Computed values

Within r2SCAN, AgSbSr2 [R-3m] is found to have a density of 5.368 g/cm³, a mean distance to the nearest neighbour of 3.438 Å, a lattice constant a of 5.615 Å, a lattice constant c of 13.76 Å and a mean distance from the Sb site to its 6 nearest neighbours of 3.438 Å.
Within r2SCAN, BaCoP2Rh [I-4m2] is found to have a density of 6.393 g/cm³, a mean distance to the nearest neighbour of 2.493 Å, a lattice constant a of 3.832 Å, a lattice constant c of 12.77 Å and a mean distance from the P site to its 4 nearest neighbours of 2.281 Å.
Within HSE06+D3, HgPS2Se [C2/m] is found to have a density of 5.126 g/cm³, a mean distance to the nearest neighbour of 2.181 Å, a lattice constant a of 6.577 Å, a lattice constant b of 10.88 Å, a lattice constant c of 7.241 Å and a β of the conventional cell of 110.4 °.
Bi2Fr2Ga2O [C2/m] was studied in HSE06, where its density equals 7.148 g/cm³, its mean distance to the nearest neighbour equals 2.592 Å, its lattice constant a equals 13.20 Å, its lattice constant b equals 4.593 Å, its lattice constant c equals 9.152 Å and its β of the conventional cell equals 121.4 °.
Within r2SCAN, PPt5Ti [P4/mmm] is found to have a density of 16.46 g/cm³, a mean distance to the nearest neighbour of 2.546 Å, a lattice constant a of 3.931 Å, a lattice constant c of 6.884 Å and a mean distance from the Ti site to its 12 nearest neighbours of 2.784 Å.
As8PdPt3 [R-3] was studied in PBEsol, where its density equals 10.00 g/cm³, its mean distance to the nearest neighbour equals 2.451 Å, its lattice constant a equals 8.468 Å, its lattice constant c equals 10.35 Å, its mean distance from Pt to its 6 nearest neighbours equals 2.497 Å and its mean distance from Pd to its 6 nearest neighbours equals 2.495 Å.
When B4Mn3 (Immm) is measured, the density is 5.983 g/cm³ (X-ray). B4Mn3 [Immm] was studied in r2SCAN (remark: doubtful: two programs disagree under PBEsol), where its density equals 6.071 g/cm³.
Within r2SCAN, Cu3SrZn2 [P6/mmm] is found to have a density of 6.801 g/cm³, a mean distance to the nearest neighbour of 2.626 Å, a lattice constant a of 5.366 Å, a lattice constant c of 4.005 Å and a mean distance from the Cu site to its 8 nearest neighbours of 2.607 Å.
Hg4SnGe3S4 [P3m1] was studied in PBEsol, where its density equals 7.669 g/cm³, its mean distance to the nearest neighbour equals 2.673 Å, its lattice constant a equals 7.766 Å, its lattice constant c equals 5.253 Å and its mean distance from the Ge site to its 6 nearest neighbours equals 2.738 Å.
Cu3Y3SeS5 [P31m] was studied in PBEsol, where its density equals 4.277 g/cm³, its mean distance to the nearest neighbour equals 2.420 Å, its lattice constant a equals 7.232 Å, its lattice constant c equals 5.971 Å and its mean distance from the Y site to its 4 nearest neighbours equals 2.580 Å.
Al3GaO6 [Pc] was studied in r2SCAN, where its density equals 4.781 g/cm³, its mean distance to the nearest neighbour equals 1.872 Å, its lattice constant a equals 4.845 Å, its lattice constant b equals 4.978 Å, its lattice constant c equals 8.585 Å and its β of the conventional cell equals 124.2 °.
MgCdSe2 [I-42d] was studied in r2SCAN, where its density equals 4.447 g/cm³, its mean distance to the nearest neighbour equals 2.594 Å, its lattice constant a equals 6.033 Å, its lattice constant c equals 12.09 Å and its mean distance from the Se site to its 4 nearest neighbours equals 2.615 Å.
Ag2H6IrNa [Fm-3m] was studied in r2SCAN, where its density equals 7.328 g/cm³, its mean distance to the nearest neighbour equals 1.874 Å, its lattice constant a equals 7.344 Å and its mean distance from Ag to its 12 nearest neighbours equals 2.604 Å.
Within r2SCAN+rVV10, MoSe4Zr [C2/m] is found to have a density of 5.887 g/cm³, a mean distance to the nearest neighbour of 2.608 Å, a lattice constant a of 13.71 Å, a lattice constant b of 3.725 Å, a lattice constant c of 6.226 Å and a β of the conventional cell of 116.8 °.
Within r2SCAN, Al2HfMgN4 [P2/m] is found to have a density of 6.721 g/cm³, a mean distance to the nearest neighbour of 2.074 Å, a lattice constant a of 5.168 Å, a lattice constant b of 3.042 Å, a lattice constant c of 5.184 Å and a β of the conventional cell of 108.5 °.
InZn2Zr3 [P4/mmm] was studied in r2SCAN, where its density equals 7.371 g/cm³, its mean distance to the nearest neighbour equals 2.920 Å, its lattice constant a equals 3.078 Å, its lattice constant c equals 12.35 Å and its mean distance from the Zr site to its 12 nearest neighbours equals 3.025 Å.
GeSi3 [P2/m] was studied in r2SCAN, where its density equals 3.142 g/cm³, its mean distance to the nearest neighbour equals 2.361 Å, its lattice constant a equals 6.396 Å, its lattice constant b equals 3.873 Å, its lattice constant c equals 6.693 Å and its β of the conventional cell equals 90.00 °.
Within r2SCAN, Bi3GaSnZn [C2] is found to have a density of 7.182 g/cm³, a mean distance to the nearest neighbour of 2.770 Å and a mean distance from Bi to its 4 nearest neighbours of 2.807 Å.
Within r2SCAN, Hf2N6TaZr3 [R32] is found to have a density of 10.66 g/cm³, a mean distance to the nearest neighbour of 2.244 Å, a lattice constant a of 5.429 Å, a lattice constant c of 16.39 Å and a mean distance from the Zr site to its 6 nearest neighbours of 2.287 Å.
Within PBEsol, Li2Rb2SSe [P4mm] is found to have a density of 3.348 g/cm³, a mean distance to the nearest neighbour of 2.834 Å, a lattice constant a of 4.473 Å, a lattice constant c of 7.334 Å and a mean distance from the Rb site to its 9 nearest neighbours of 3.379 Å.
Within r2SCAN, MoN4Ti2V [P3m1] is found to have a density of 6.479 g/cm³, a mean distance to the nearest neighbour of 2.115 Å, a lattice constant a of 2.864 Å, a lattice constant c of 10.77 Å and a mean distance from the Ti site to its 6 nearest neighbours of 2.143 Å.
Within r2SCAN, CSi5 [I-4m2] is found to have a density of 2.559 g/cm³, a mean distance to the nearest neighbour of 2.168 Å, a lattice constant a of 3.580 Å, a lattice constant c of 15.43 Å and a mean distance from the C site to its 4 nearest neighbours of 2.050 Å.
Within PBEsol, HfNbTa [P3m1] is found to have a density of 13.35 g/cm³, a mean distance to the nearest neighbour of 2.839 Å, a lattice constant a of 4.697 Å, a lattice constant c of 2.945 Å and a mean distance from the Hf site to its 14 nearest neighbours of 3.081 Å.
When N3Na (R-3m) is measured, the density is 1.85 g/cm³ (298 K). Within PBEsol, monoclinic N3Na is found to have a density of 1.850 g/cm³, a mean distance to the nearest neighbour of 1.510 Å and a mean distance from Na to its 6 nearest neighbours of 2.505 Å.
As2Al2N3P [Pmm2] was studied in r2SCAN, where its density equals 4.037 g/cm³, its mean distance to the nearest neighbour equals 1.987 Å, its lattice constant a equals 3.458 Å, its lattice constant b equals 6.598 Å, its lattice constant c equals 4.989 Å and its mean distance from the As site to its 3 nearest neighbours equals 2.173 Å.
CdOSc3 [Pm-3m] was studied in r2SCAN, where its density equals 5.044 g/cm³, its mean distance to the nearest neighbour equals 2.396 Å, its lattice constant a equals 4.426 Å and its mean distance from the O site to its 6 nearest neighbours equals 2.213 Å.
ScBiO4 [P2/c] was studied in r2SCAN, where its density equals 6.971 g/cm³, its mean distance to the nearest neighbour equals 2.078 Å, its lattice constant a equals 4.904 Å, its lattice constant b equals 5.803 Å, its lattice constant c equals 5.323 Å and its β of the conventional cell equals 91.30 °.
Within HSE06+D3, Ca2In2Se5 [P-3m1] is found to have a density of 4.525 g/cm³, a mean distance to the nearest neighbour of 2.664 Å, a lattice constant a of 4.183 Å, a lattice constant c of 17.06 Å and a mean distance from the In site to its 4 nearest neighbours of 2.621 Å.
Within HSE06+D3, HfSSe5Zr2 [Cm] is found to have a density of 5.729 g/cm³, a mean distance to the nearest neighbour of 2.608 Å, a lattice constant a of 6.475 Å, a lattice constant b of 11.22 Å, a lattice constant c of 6.286 Å and a β of the conventional cell of 90.08 °.
Within r2SCAN, MoNbTa [I4/mmm] is found to have a density of 11.96 g/cm³, a mean distance to the nearest neighbour of 2.798 Å, a lattice constant a of 4.573 Å, a lattice constant c of 19.64 Å, a mean distance from Mo to its 8 nearest neighbours of 2.784 Å and a mean distance from Nb to its 8 nearest neighbours of 2.820 Å.
Within PBEsol, BaAgZn6 [P4/mmm] is found to have a density of 6.670 g/cm³, a mean distance to the nearest neighbour of 2.692 Å, a lattice constant a of 4.460 Å, a lattice constant c of 7.977 Å and a mean distance from the Zn site to its 5 nearest neighbours of 2.611 Å.
Within HSE06, PbLa2TiO6 [P21/c] is found to have a density of 7.149 g/cm³, a mean distance to the nearest neighbour of 2.097 Å, a lattice constant a of 5.689 Å, a lattice constant b of 6.133 Å, a lattice constant c of 10.08 Å and a β of the conventional cell of 123.8 °.